Mn3Pd3Pt2 intermetallic (space group Cmmm)
functional: r2SCAN meta-GGA
Bader volume averaged over Mn sites: 10.7 Å³
Bader volume averaged over Pd sites: 16.0 Å³
Bader volume averaged over Pt sites: 19.2 Å³

Y2NbRu5B2 (space group P4/mbm)
functional: r2SCAN meta-GGA
unscreened free-electron (Drude) plasma energy: 3.73 eV
lowest principal unscreened plasma frequency: 3.03 eV
first (lowest) plasmon energy: 13.26 eV
solar absorptance of an opaque sample: 45 %
T_vis of a 10 nm film: 19 %
bandwidth of hyperbolic dispersion: 0.00 eV

hafnium palladium aluminum silicide Hf3PdAl3Si2 (space group P-62m)
functional: r2SCAN meta-GGA
unscreened free-electron (Drude) plasma energy: 3.14 eV
lowest principal unscreened plasma frequency: 2.71 eV
first (lowest) plasmon energy: 18.10 eV
solar absorptance of an opaque sample: 44 %
T_vis of a 10 nm film: 23 %
bandwidth of hyperbolic dispersion: 0.00 eV

Pd2GeSi (space group Pmc21)
functional: r2SCAN meta-GGA
plasma frequency: 5.21 eV
r.m.s. Fermi speed: 8.08 ×10⁵ m/s
ρ·λ: 15.2 ×10⁻¹⁶ Ω m²
minimum plasma frequency: 4.78 eV
maximum plasma energy ħω_p: 5.65 eV
ρλ product along the best axis: 12.5 ×10⁻¹⁶ Ω m²

RbMg4AsP2 (space group P4/mmm)
functional: r2SCAN+rVV10 shifted to the HSE06 gap
long-wavelength refractive index: 2.54
high-frequency dielectric constant: 6.46
RI at 589 nm: 2.80
birefringence in the long-wavelength limit: 0.035
birefringence at 589 nm: 0.056
E_onset (direct absorption, α = 1/μm): 2.37 eV

Hf5Fe4Rh (space group P4/mmm)
functional: r2SCAN meta-GGA
DOS at E_F: 0.38 per eV per atom

Y7Ni3 intermetallic (space group P6_3mc)
functional: r2SCAN meta-GGA
plasma frequency: 1.23 eV
r.m.s. Fermi speed: 1.09 ×10⁵ m/s
ρ·λ: 39.4 ×10⁻¹⁶ Ω m²
minimum plasma frequency: 1.22 eV
maximum plasma energy ħω_p: 1.23 eV
ρλ product along the best axis: 38.2 ×10⁻¹⁶ Ω m²

Y2Ru2In (space group P4/mbm)
functional: r2SCAN meta-GGA
bulk resistivity times mean free path along the axis where the product is largest: 28.5 ×10⁻¹⁶ Ω m²

YPdAl11 intermetallic (space group C2/m)
functional: r2SCAN meta-GGA
CIE 1976 lightness: 90
a* coordinate in CIELAB color space: 1
colour coordinate b*: 0.00
metric chroma C*_ab: 1

ScHf2Al9 intermetallic (space group P4/mmm)
functional: r2SCAN meta-GGA
bulk resistivity times mean free path along the axis where the product is largest: 13.4 ×10⁻¹⁶ Ω m²

HfRhIn intermetallic (space group Cmcm)
functional: r2SCAN meta-GGA
plasma frequency: 3.06 eV
r.m.s. Fermi speed: 4.82 ×10⁵ m/s
ρ·λ: 27.3 ×10⁻¹⁶ Ω m²
minimum plasma frequency: 2.80 eV
maximum plasma energy ħω_p: 3.26 eV
ρλ product along the best axis: 23.4 ×10⁻¹⁶ Ω m²

hafnium titanium gold nitride Hf2TiAuN (space group P4/mmm)
functional: r2SCAN meta-GGA
CIE 1976 lightness: 76
a* coordinate in CIELAB color space: 0.00
colour coordinate b*: -1
metric chroma C*_ab: 1